DFT results

Cs2LiMnCl6 in I4/mmm, tetragonal was studied in r²SCAN+U, where its magnetization M equals 0.40 μ_B/atom.
Within r2SCAN, ScCuC in Pnma, orthorhombic is found to have a magnetization M of 0.00 μ_B/atom.
Within r2SCAN, NaTaWO6 in Ima2 is found to have a magnetization M of 0.00 μ_B/atom.
Tl2HgHfSe4 in I-42m was studied in r²SCAN+rVV10, where its magnetization M equals 0.00 μ_B/atom.
Within r²SCAN+U, LiFeF4 in I41/a, tetragonal is found to have a magnetization M of 0.00 μ_B/atom.
Within r2SCAN, Ra9Pr4W11O48 in P1, triclinic (remark: 4f moments left out) is found to have a magnetization M of 0.00 μ_B/atom.
Within r2SCAN, NaB2CN in Pmc21, orthorhombic is found to have a magnetization M of 0.00 μ_B/atom.
Within r2SCAN, La3Yb2Sb3As in P63/mcm, hexagonal is found to have a magnetization M of 0.05 μ_B/atom.
MgSiO3 in Pbcn was studied in r2SCAN, where its magnetization M equals 0.00 μ_B/atom.
2H-tungsten sulfoselenide was studied in r²SCAN+rVV10, where its magnetization M equals 0.00 μ_B/atom.
Within r2SCAN, NaAlH4 in I41/a is found to have a magnetization M of 0.00 μ_B/atom.
Within r²SCAN+D4, GeCl3F in P21/c, monoclinic is found to have a magnetization M of 0.00 μ_B/atom.
Within r²SCAN+D4, S4O5F8 in P1, triclinic is found to have a magnetization M of 0.00 μ_B/atom.
LiCuMnSe2 in P3m1, trigonal was studied in r2SCAN, where its magnetization M equals 0.00 μ_B/atom.
Within r²SCAN+rVV10, YBiCl6 in P-3, trigonal is found to have a magnetization M of 0.00 μ_B/atom.
HgBrCl in Pnma, orthorhombic was studied in rev-vdW-DF2, where its magnetization M equals 0.00 μ_B/atom.
Within r2SCAN, Hf2Pd2AlBi in I-42d, tetragonal is found to have a magnetization M of 0.00 μ_B/atom.
Within r2SCAN, RbLi4NbO5 in P-1, triclinic is found to have a magnetization M of 0.00 μ_B/atom.
RaBaTi2Se6 in Pmc21, orthorhombic was studied in r2SCAN, where its magnetization M equals 0.00 μ_B/atom.
Mg2FeH6 in Fm-3m was studied in r2SCAN, where its magnetization M equals 0.00 μ_B/atom.
Within PBE, KAgS in Pnma is found to have a magnetization M of 0.00 μ_B/atom.
Within PBE, Zr2Fe14Co3 in R-3m, rhombohedral is found to have a magnetization M of 1.88 μ_B/atom.
Within r²SCAN+rVV10, CuICl in Cm, monoclinic is found to have a magnetization M of 0.00 μ_B/atom.
Within HSE06, Lu4In2O9 in Pmm2, orthorhombic is found to have a magnetization M of 0.00 μ_B/atom.